Computed values

At the PBEsol, of the electrons alone, at long wavelengths level, InGeTe3 (R-3) shows a refractive index of 4.036 and a birefringence Δn of 0.637. According to PBEsol+U, on the structure from r2SCAN, of the electrons alone, at long wavelengths, Gd4Mo4O11 (Pbam) has a refractive index of 2.925 and a birefringence Δn of 0.995. At the r2SCAN, of the electrons alone, at long wavelengths level, Ba3Zr2O7 (I4/mmm) shows a refractive index of 2.065 and a birefringence Δn of 0.016. At the HSE06, on the structure from r2SCAN, of the electrons alone, at long wavelengths level, Cd2MnSnO6 (R3) shows a refractive index of 2.218 and a birefringence Δn of 0.114.